formula, symmetry, system, experiment, functional, calculated lowest direct bandgap [eV]
K2SiBrI5, I4mm, -, -, B3LYP, 1.228
C, Fd-3m, at 1.5 GPa, "C (diamond, Fd-3m) at ambient pressure: smallest direct gap = 7.3 eV", hybrid DFT (HSE06), 7.089
Pt2SrPbO6, P-6m2, -, -, DFT (r2SCAN), 1.806
In3AlN4, Pm-3m, -, -, DFT (PBE), 1.233